Calculations on tetrakis(dimethylamido)hafnium adsorbed on a full inhibitor layer of butanethiol (bound by BuSH + OH* → C4H9S* + H2O; 3.8 per nm²), less one molecule per cell, on non-crystalline RuO2 skin on Ru(0001) carrying 3.8 OH groups per nm² (native oxide of ruthenium, modelled) (10 Pa gas pressure, 1.57 nm² cell) with transition-state theory on rev-vdW-DF2//r²SCAN+rVV10 (remark: not checked against measurements; its electronic state is in doubt; one patch of a glass that a learned potential made; the reference layer relaxed to a lower form; with estimated vibrations) yield a common logarithm of the fraction of sites occupied by the intact molecule at equilibrium at 250 °C, disregarding reactions of -5.6.
Calculations on the reaction Ge-H* + MoO2Cl2 → Ge-Cl* + MoHO2Cl on Ge(100) (2×1) reconstructed surface with every dimer atom capped by one H (10 Pa gas pressure, 1.28 nm² cell) with transition-state theory on rev-vdW-DF2//r²SCAN+rVV10 (remark: this method missed its lab check on sticking probabilities) yield an Ea(from adsorbed state, 250 °C) in the Arrhenius rate law of 0.74 eV, a log10(k/s⁻¹) from the adsorbed state at 250 °C of 5.0, a log kb (base 10, backward reaction, s⁻¹) at 250 °C of 10.7 and a log10 of the reaction probability per surface collision at 250 °C of -8.8.
Calculations on MoCl5 adsorbed on θ-phase TaN(0001) capped by one monolayer of NH in the next N positions (slab cell with a surface area of 0.89 nm²) with transition-state theory on optB88-vdW//r²SCAN+rVV10 (remark: not checked against measurements; crowded by its periodic images; includes a change of the surface's moments; its electronic state is in doubt; the adsorbed molecule is an ion) yield an Arrhenius Ea for molecular desorption at 250 °C of 1.58 eV, a common logarithm of k_des in s⁻¹ for the molecularly adsorbed species leaving intact at 150 °C of -2.0, a common logarithm of k_des in s⁻¹ for the molecularly adsorbed species leaving intact at 250 °C of 1.6, a common logarithm of k_des in s⁻¹ for the molecularly adsorbed species leaving intact at 350 °C of 4.1 and a common logarithm of k_des in s⁻¹ for the molecularly adsorbed species leaving intact at 450 °C of 5.8.
With HSE06-D3(BJ)//r²SCAN+rVV10, we obtain for the reaction O-H* + HfCl4 → O-HfCl3* + HCl at a full inhibitor layer of 1,3-dimethylimidazol-2-ylidene (bound by IMe + H* → C5H9N2*; 0.8 per nm²) on amorphous HfO2 surface bearing 6.7 OH groups per nm² (slab cell with a surface area of 1.19 nm²) (remark: not checked against measurements; from a constrained structure, not a true saddle; one patch of a glass that a learned potential made; the products lie above the transition state) an ETS − E(separated reactants) of -2.02 eV and a transition-state destabilization by the inhibitor (positive if raised), inhibited minus uninhibited surface at their respective best sites of -0.26 eV.